Computed values

Calculations on Ir3 Sr1 Ti2 in P4/mmm, No. 123 with SevenNet-l3i5 (machine-learned potential) yield an enthalpy of formation of -0.70 eV/atom.

With PET-OMAD-S+D3(BJ) (machine-learned potential), we obtain for aluminium thiophosphate (AlPS₄) in I-4, No. 82 an enthalpy of formation of -0.67 eV/atom.